DFT results

1. Hf2NbC3 (Pnma): r2SCAN meta-GGA unscreened plasma energy of free electrons 4.56 eV, least unscreened plasma energy over polarisations 4.10 eV, lowest plasmon 21.87 eV, sunlight absorbed by an opaque piece 51 %, daylight through a 10 nm film 40 %, width of hyperbolic range 0.00 eV
2. orthorhombic Fr₂SiSb₂ (Ibam): r2SCAN+rVV10 electrons per atom (filled shells, Si 3p) 2.7, electrons per atom (filled shells, Sb 5s) 1.7, band centre from the valence band top (filled shells, Sb 5s) -8.70 eV, electrons per atom (filled shells, Sb 5p) 3.9, band centre from the valence band top (filled shells, Sb 5p) -1.94 eV
3. monoclinic LaAu₂Ga₃ (C2/m): r2SCAN meta-GGA formation energy -0.59 eV per atom
4. K2SmTmTe4 (P2/m): r2SCAN+rVV10 nearest neighbours (Tm–Te) 3.06 Å, nearest neighbours (Sm–Te) 3.13 Å, nearest neighbours (K–Te) 3.45 Å
5. cubic Y₃Au₃Sb₄ (I4̄3d): r2SCAN meta-GGA bulk over shear modulus 2.03, longitudinal sound speed 3.94 km/s, transverse sound speed 2.15 km/s, mean sound speed 2.40 km/s, Debye temperature 247 K, minimum lattice thermal conductivity 0.55 W/(m K)
6. ReO3F (P2/c): r2SCAN+rVV10 electron density of states mass 4.4 m_e, effective density of conduction states at 300 K 2.3e+20 per cm³, distance to the next conduction band 0.00 eV, hole mass 13 m_e, hole density of states mass 16 m_e, effective density of valence states at 300 K 1.6e+21 per cm³
7. orthorhombic RaGe₆N₈ (Imm2): r2SCAN shifted to the HSE06 gap onset of direct absorption at 1 per μm 4.60 eV, theoretical onset above band gap 0.38 eV, onset of direct absorption at 10 per μm 4.66 eV, direct absorption at 589 nm 0.00 per μm, efficiency of an ideal solar cell 0.5 μm thick by direct absorption 0.0 %
8. Cs3PrDy2S6 (C2/m): r2SCAN+rVV10 mean Bader basin volume (Cs) 35.5 Å³, mean Bader basin volume (Pr) 19.9 Å³, mean Bader basin volume (Dy) 16.0 Å³, mean Bader basin volume (S) 32.5 Å³
9. mullite-type GdMn₂O₅: r2SCAN+U largest spin moment within a sphere 6.88 μB, best other order less best altermagnet -3.0 meV per magnetic atom
10. triclinic C₁₇H₁₄NOP (P1̄): r2SCAN+rVV10 shifted to the HSE06 gap onset of direct absorption at 1 per μm 3.74 eV, theoretical onset above band gap 0.11 eV, onset of direct absorption at 10 per μm 3.79 eV, direct absorption at 589 nm 0.00 per μm, efficiency of an ideal solar cell 0.5 μm thick by direct absorption 0.4 %
11. hexagonal La₅Sn₃Cl (P6₃/mcm): r2SCAN meta-GGA states at the Fermi level 0.42 per eV per atom
12. Ta8W (I4/mmm): r2SCAN meta-GGA interband ε2 (3 eV) 16, interband ε2 (5 eV) 14